Computed values

BaCa3La2Nb2O12 (Pm) by SevenNet-0+D3(BJ) (machine-learned potential) (remark: doubtful: the cell and its end members may not have kept one structure) → ΔE_mix vs. C2/m Ba2LaNbO6 and C2/m Ca2LaNbO6 20.75 meV per atom
BaCaLaNbO6 (Cm) by r2SCAN → ΔE_mix vs. C2/m Ba2LaNbO6 and C2/m Ca2LaNbO6 14.73 meV per atom